Ta<sub>4</sub>NbW<sub>11</sub> in No. 115, Hf incorporated on the W sublattice (site 2 of 7), 4.55% Hf-doped by r2SCAN meta-GGA → density of states within about 0.4 eV of the Fermi energy 0.534 states/eV per atom
PtSeTe in P-3m1, neutral Te interstitial, 24-atom cell by rev-vdW-DF2 → density of states within about 0.4 eV of the Fermi energy 0.389 states/eV per atom
tetragonal Fe<sub>2</sub>B, Ge incorporated on the Fe sublattice, 1 of 16 replaced by r2SCAN meta-GGA → density of states within about 0.4 eV of the Fermi energy 0.485 states/eV per atom, electron spin polarization in an energy window around E<sub>F</sub> -44.27 %, total spin magnetic moment of the cell 33.06 Bohr magnetons, highest spin moment of any atom 2.539 Bohr magnetons
δ′-Ti2N in I41/amd by DFT (PBEsol) → density of states within about 0.4 eV of the Fermi energy 0.465 states/eV per atom
CoPd2Ni2 in I4/mmm, neutral Ni-on-Co antisite, 25-atom cell by r2SCAN meta-GGA → density of states within about 0.4 eV of the Fermi energy 1.016 states/eV per atom, electron spin polarization in an energy window around E<sub>F</sub> -70.55 %, total spin magnetic moment of the cell 20.29 Bohr magnetons, highest spin moment of any atom 2.185 Bohr magnetons
TiHf<sub>2</sub>NbO<sub>8</sub> in No. 25, neutral O vacancy (site 6 of 8), 24-atom supercell by r2SCAN+SOC → density of states within about 0.4 eV of the Fermi energy 0.233 states/eV per atom
Zr<sub>2</sub>PdNiCu<sub>2</sub>Ga<sub>2</sub> in No. 115 by DFT (PBEsol) → density of states within about 0.4 eV of the Fermi energy 0.417 states/eV per atom
InGa5N4As2 in Cm, neutral N vacancy (site 2 of 4), 36-atom cell by DFT (PBEsol) → density of states within about 0.4 eV of the Fermi energy 0.143 states/eV per atom
LaYAl<sub>2</sub> in No. 225 by r2SCAN meta-GGA → density of states within about 0.4 eV of the Fermi energy 0.391 states/eV per atom
PtPd<sub>3</sub> in No. 187 by OFR2 → density of states within about 0.4 eV of the Fermi energy 1.724 states/eV per atom
Cu<sub>2</sub>SnTe<sub>3</sub> in No. 8, Ti incorporated on the Sn sublattice, 1 of 5 replaced by r2SCAN+rVV10 → density of states within about 0.4 eV of the Fermi energy 0.269 states/eV per atom, electron spin polarization in an energy window around E<sub>F</sub> 11.60 %, total spin magnetic moment of the cell 0.785 Bohr magnetons, highest spin moment of any atom 0.689 Bohr magnetons
V3SiC in Cmcm, P substituting for C, 1 in 6 by rev-vdW-DF2 → density of states within about 0.4 eV of the Fermi energy 0.683 states/eV per atom
Ca<sub>2</sub>CuZn<sub>4</sub>Ge<sub>3</sub> in No. 21 by DFT-LDA → density of states within about 0.4 eV of the Fermi energy 0.256 states/eV per atom
CrIr<sub>5</sub> in No. 123, Ru incorporated on the Ir sublattice (site 2 of 3), 1 of 45 replaced by r2SCAN meta-GGA → density of states within about 0.4 eV of the Fermi energy 0.897 states/eV per atom
TiMo<sub>3</sub>Se<sub>2</sub>Te<sub>6</sub> in No. 156, Cl incorporated on the Te sublattice (site 1 of 6), 1 of 18 replaced by BEEF-vdW → density of states within about 0.4 eV of the Fermi energy 0.486 states/eV per atom
HfTiAsP in P-6m2, Si substituting for As (next to 6 Hf), 25% Si by TASK → density of states within about 0.4 eV of the Fermi energy 0.386 states/eV per atom